Simulation summary

reaction ZrCp2Cl2* → ZrCp2Cl* + Cl* on Si-terminated ZrSi2(021) (axes c < a < b) | rev-vdW-DF2 (remark: this method puts whole depositions too far uphill) | energy of reaction with all species adsorbed separately: -0.37 eV
Si(100)-(2×1)-H with singly H-terminated dimer atoms, reaction Si-H* + Ir(acac)3 → Si-Ir(acac)2* + Hacac (ligand exchange on a hydrogen-ended surface), periodic surface cell, 1.18 nm² | RPBE//r2SCAN+rVV10 (remark: not checked against measurements; crowded by its periodic images) | activation barrier, largest rise from a minimum to a saddle: 2.53 eV | ΔE‡_rev, largest rise from a minimum to a saddle: 1.00 eV
H-capped Si0.5Ge0.5(100)-(2×1) surface (one H per dimer atom) in which 4.9 H per nm² have been exchanged for Cl, recoil ejection of GeCl from the surface, kick along the outward surface normal applied to GeCl as a unit, 2 Ge-Ge and 1 Ge-Si surface bonds, Ge 2.06 Å beneath the topmost atom, 1.22 nm² supercell, T = 0 K | r2SCAN molecular dynamics (remark: not checked against measurements; the threshold for a recoil of one of its atoms alone could be quite different) | Eth for recoil ejection: 6.83 eV | recoil threshold energy normalised by the frozen-atom removal energy: 1.34
amorphous In-Zn-O with In:Zn = 1:3, Zn atom (bonded to 4 O; 2.43 Å from the defect) at an O vacancy holding two H (charge +2; as one H on metal and a hydroxyl; the missing O was bonded to 1 In and 3 Zn; nearest metals In at 1.9 Å, Zn at 2.2 Å, Zn at 2.2 Å, Zn at 2.3 Å and In at 3.3 Å) | r²SCAN (remark: not checked against measurements; a learned potential made the glass; without the cell's charged background, about 0.2 eV higher per unit of positive charge; with the core hole its sign may differ) | initial-state contribution to the Zn 1s binding energy shift from the average over Zn atoms in the defect-free film: 0.10 eV | Zn 1s BE shift (initial state only, same atom, defective minus pristine): 0.33 eV
Re_5 on a bare (110)-oriented rutile TiO2 substrate, lowest-energy geometry found, no chemical reaction with the support | r2SCAN+rVV10 (remark: this method missed its lab check; depends on the slab's thickness) | formation energy per metal atom (reference: bulk metal): 2.77 eV | binding energy per atom relative to free atoms (positive = bound): 5.19 eV | energy to split into supported clusters of 3 and 2 atoms: 3.20 eV
In2O3(111) (bixbyite, hydroxylated, bridging OH: 3.4 nm⁻²), surface O atom (bonded to 3 In, and to In of the adsorbate; 0.4 Å below the adsorbate-free surface's top heavy atom) beside the adsorbed product of the step O-H* + InMe3 → O-InMe2* + CH4, 0.56 nm⁻² coverage | r2SCAN on r2SCAN+rVV10 geometries (remark: the product may have lower forms) | ground-state Bader charge of O: -1.29 e | O Bader charge (core-hole state, incl. hole charge): -0.82 e
1L-MoS2 after adsorption of 8.6 H/nm², reaction 1/2 H2(g) → H(surface), 1.40 nm^2 surface supercell | HSE06//r2SCAN+rVV10 (remark: not checked against measurements; a rebuilt layer, which a real surface needn't reach) | integral reaction energy at this coverage, averaged from zero coverage: 0.92 eV | mean energy of reaction for raising the coverage from 5.7 per nm² to this value: 0.62 eV
gas-phase dissociation Ru(CO)2(tBu-dad) → Ru(CO)2 + tBu-dad, tBu-dad: 1,4-di-tert-butyl-1,4-diazabutadiene | PBE0-D3(BJ)//ωB97X-D3(BJ) (remark: not checked against measurements; a ground state's spin is unsure) | dissociation energy at 0 K: 2.96 eV
α-In2Se3-type AlInTe3 QL, atomic order Te-Al-Te-In-Te (bottom first), reversed polarity (4-fold metal at top), cell clamped to the polar one (4-fold metal at bottom) | GGA-PBEsol (remark: not checked against measurements) | ΔV (vacuum above minus vacuum below): 1.078 V
a parallel bilayer of MgBr2 in AbC BcA stacking, sites lettered from the bottom, anions in capitals | rev-vdW-DF2 (remark: not checked against measurements) | interlayer shear mode (SM) frequency for rigid layers: 13.9 cm⁻¹ | interlayer breathing mode frequency in the rigid-layer approximation: 31.2 cm⁻¹
amorphous In-Ga-O with In:Ga = 1:5, O atom (bonded to 3 Ga; to 1 In and 3 Ga without the defect; 2.58 Å from the defect) at interstitial H (charge -1; as a hydroxyl; nearest metals Ga at 2.3 Å, Ga at 2.6 Å, In at 2.7 Å, Ga at 2.8 Å and Ga at 3.1 Å) | LAK on r2SCAN geometries (remark: such values missed their lab check; a learned potential made the glass; metals trap two of the electrons, and in HSE06 such forms are almost never as stable as charge +1) | NQCC C_Q for ¹⁷O: 4.63 MHz
Ti(0001) (clean surface), ordered monolayer of the amine C18H39N (R-NH2 → RNH2*, R = octadecyl) | optB88-vdW on rev-vdW-DF2 geometries (remark: not checked against measurements; r2SCAN+rVV10's magnetism here may be an artefact; a small difference, which magnifies errors; at one density or more, without spin, though the layer may be magnetic) | ΔE_rxn per additional molecule for a coverage change from 3.85 to 4.49 nm⁻² (exothermic if negative): -2.9 eV | ΔE_rxn per additional molecule for a coverage change from 4.49 to 5.39 nm⁻² (exothermic if negative): -2.6 eV